an added carbon atom in amorphous Ti42C17N41 (in one cell, at the highest saddle of the easiest endless path, with nearby atoms N 2.03, Ti 2.05, Ti 2.08, Ti 2.10, Ti 2.21, N 2.27, Ti 2.30 Å away, without zero-point energy) was studied in PBEsol on rescaled r²SCAN geometries (remark: not checked against measurements; an unconverged hop may be higher; exchange with the host's own atoms wasn't searched, and may be easier; for H in metallic glasses such barriers are mostly above the measured ones; a learned potential made the glass), where its EP per atom, from diamond equals 3.50 eV. an extra N atom in amorphous Ir45Ta55 (in one cell, at the highest saddle of the easiest endless path, with nearby atoms Ta 2.02, Ta 2.07, Ir 2.19, Ir 2.20, Ta 2.58 Å away, without zero-point energy) was studied in DFT (r2SCAN) (remark: not checked against measurements; for H in metallic glasses such barriers are mostly above the measured ones; a learned potential made the glass), where its activation energy Qp for permeation from gaseous N2 on a per-atom basis equals 0.13 eV and its diffusion energy barrier equals 2.27 eV. Within DFT (r2SCAN), an added boron atom in amorphous Ti42Si8N50 (in one cell, at the highest saddle of the easiest endless path, with nearby atoms N 1.50, N 1.55, Ti 2.24, Ti 2.44, Ti 2.44, Ti 2.46, Ti 2.83 Å away, without zero-point energy) (remark: not checked against measurements; an unconverged hop may be higher; for H in metallic glasses such barriers are mostly above the measured ones; a learned potential made the glass) is found to have an activation energy of permeation per B atom, w.r.t. α-rhombohedral B of 1.96 eV and a diffusion energy barrier of 3.16 eV. Within PBEsol on rescaled r²SCAN geometries, an added hydrogen atom in amorphous Cu60Zr40 (single configuration, highest saddle point along the easiest infinite (percolating) pathway, Cu/Zr/Zr/Zr neighbours at 1.62/1.97/1.98/2.46 Å, no zero-point correction) (remark: the same calculation in r2SCAN missed its lab check on diffusion barriers; for H in metallic glasses such barriers are mostly above the measured ones; a learned potential made the glass) is found to have an activation energy Qp for permeation from gaseous H2 on a per-atom basis of -0.19 eV and a diffusion energy barrier of 0.78 eV. Within DFT (r2SCAN), an extra Ar atom in amorphous Ti37Al27C36 (mean over cells, without zero-point energy) (remark: not checked against measurements; a saddle's energy may be too low, if the glass itself settled; an unconverged hop may be higher; leaves out a cell with no converged saddle; for H in metallic glasses such barriers are mostly above the measured ones; a learned potential made the glass) is found to have a permeation activation energy per atom relative to Ar gas of 6.64 eV. Within RPBE on rescaled r²SCAN geometries, an added fluorine atom in amorphous Ti47N33O20 (in one cell, at the highest saddle of the easiest endless path, with nearby atoms Ti 2.01, Ti 2.16, O 2.28, Ti 2.42, Ti 2.47 Å away, without zero-point energy) (remark: not checked against measurements; the glass itself settled at a saddle, which makes this unsure; a cell of the glass isn't fully settled; the settled glass's own saddles weren't calculated, which makes the barrier unsure; for H in metallic glasses such barriers are mostly above the measured ones; a learned potential made the glass) is found to have an activation energy Qp for permeation from gaseous F2 on a per-atom basis of -2.20 eV. an added bromine atom in amorphous Ti42Si8N50 (averaged over supercells, no ZPE correction) was studied in RPBE on rescaled r²SCAN geometries (remark: not checked against measurements; an unconverged hop may be higher; leaves out a cell with no converged saddle; for H in metallic glasses such barriers are mostly above the measured ones; a learned potential made the glass), where its activation energy Qp for permeation from gaseous Br2 on a per-atom basis equals 4.10 eV. Within RPBE on rescaled r²SCAN geometries, an added oxygen atom in amorphous Ti60Ni40 (in one cell, at the highest saddle of the easiest endless path, with nearby atoms Ti 1.88, Ti 1.94, Ti 1.97, Ni 2.17 Å away, without zero-point energy) (remark: not checked against measurements; for H in metallic glasses such barriers are mostly above the measured ones; a learned potential made the glass) is found to have an energy barrier to permeation per permeating atom measured from gas-phase O2 (S = 1) of -2.97 eV and a diffusion energy barrier of 1.96 eV. Within RPBE on rescaled r²SCAN geometries, an added carbon atom in amorphous Al60Ti40 (in one cell, at the highest saddle of the easiest endless path, with nearby atoms Ti 1.97, Ti 1.97, Ti 2.00, Al 2.07 Å away, without zero-point energy) (remark: not checked against measurements; for H in metallic glasses such barriers are mostly above the measured ones; a learned potential made the glass) is found to have an EP per atom, from diamond of 0.86 eV and a diffusion energy barrier of 1.99 eV. an added oxygen atom in amorphous Pd80Si20 (in one cell, at the highest saddle of the easiest endless path, with nearby atoms Pd 2.13, Pd 2.15, Pd 2.24, Pd 2.24, Pd 2.61, Pd 2.64 Å away, without zero-point energy) was studied in RPBE on rescaled r²SCAN geometries (remark: not checked against measurements; for H in metallic glasses such barriers are mostly above the measured ones; a learned potential made the glass), where its energy barrier to permeation per permeating atom measured from gas-phase O2 (S = 1) equals 1.03 eV and its diffusion energy barrier equals 1.31 eV. an extra B atom in amorphous Ti37Al27C36 (in one cell, at the highest saddle of the easiest endless path, with nearby atoms Al 2.15, Ti 2.21, Al 2.28, Ti 2.29 Å away, without zero-point energy) was studied in DFT (r2SCAN) (remark: not checked against measurements; for H in metallic glasses such barriers are mostly above the measured ones; a learned potential made the glass), where its activation energy of permeation per B atom, w.r.t. α-rhombohedral B equals 1.16 eV and its diffusion energy barrier equals 2.18 eV. Within RPBE on rescaled r²SCAN geometries, an added helium atom in amorphous Ti35Si22N43 (in one cell, at the highest saddle of the easiest endless path, with nearby atoms Si 1.95, N 1.97, N 1.99, Si 2.09, N 2.25, Ti 2.34, Ti 2.93 Å away, without zero-point energy) (remark: not checked against measurements; for H in metallic glasses such barriers are mostly above the measured ones; a learned potential made the glass) is found to have a permeation activation energy per atom relative to He gas of 2.88 eV and a diffusion energy barrier of 2.19 eV. an extra C atom in amorphous WN (in one cell, at the highest saddle of the easiest endless path, with nearby atoms W 1.92, N 1.94, W 1.98, W 2.14 Å away, without zero-point energy) was studied in DFT (r2SCAN) (remark: not checked against measurements; a cell of the glass isn't fully settled; the settled glass's own saddles weren't calculated, which makes the barrier unsure; for H in metallic glasses such barriers are mostly above the measured ones; a learned potential made the glass), where its EP per atom, from diamond equals 3.32 eV. an added bromine atom in amorphous Ti37Al27C36 (in one cell, at the highest saddle of the easiest endless path, with nearby atoms Al 2.35, Ti 2.44, Al 2.60, Ti 2.64, Al 2.69 Å away, without zero-point energy) was studied in RPBE on rescaled r²SCAN geometries (remark: not checked against measurements; for H in metallic glasses such barriers are mostly above the measured ones; a learned potential made the glass), where its activation energy Qp for permeation from gaseous Br2 on a per-atom basis equals 4.02 eV. Within RPBE on rescaled r²SCAN geometries, an added fluorine atom in amorphous Ta4N (averaged over supercells, no ZPE correction) (remark: not checked against measurements; for H in metallic glasses such barriers are mostly above the measured ones; a learned potential made the glass) is found to have an activation energy Qp for permeation from gaseous F2 on a per-atom basis of -0.58 eV.